Q: What does r2SCAN give for CoPd2RuGe8 in C2, No. 5?
A: The V/N is 16.1 Å³/atom.